Simulation summary

Within DFT-r2SCAN, the (10-11) surface plane of Fe3Al in P6_3/mmc, No. 194 (film thickness 9.0 Å) is found to have a work function of 4.08 eV.

Within DFT-r2SCAN, the (10-10) surface plane of Y6MnAs2 in P-62m, No. 189 (film thickness 20.2 Å) is found to have a work function of 3.10 eV.